| crystal | symmetry | theory | elastic constant C44 [GPa] | Poisson's ratio (Hill average) | longitudinal speed of sound in a polycrystal [km/s] | transverse speed of sound in a polycrystal [km/s] | elastic Debye temperature [K] |
|---|---|---|---|---|---|---|---|
| Sr2OsBiO6 | R-3 | MACE-MPA-0 (machine-learned potential) | 33.51 | 0.359 | 4.825 | 2.263 | 308.5 |